First-principles data

Calculations on the (001) surface of V8O15 [P-1] (ending in O over V2O, O, O and O) with DFT (r2SCAN) yield a γ$_{surf}$ of 1.1 J m-2.
Calculations on the (11-20) surface plane of rhombohedral CaRb$_4$Br$_6$ [R-3c, rhombohedral] (terminated by 2 Rb, with 2 Br beneath) with r²SCAN+rVV10 yield a γ$_{surf}$ of 0.2 J m-2.
Calculations on the (100) surface of SrAg2Al5 [Immm] (ending in SrAg2Al5 over SrAg2Al5) with DFT (r2SCAN) yield a γ$_{surf}$ of 1.0 J m-2.
Calculations on the (011) surface plane of triclinic ZnSb$_2$F$_{12}$ [P-1, triclinic] (F-terminated, with F and F beneath) with r²SCAN+rVV10 yield a γ$_{surf}$ of 0.4 J m-2.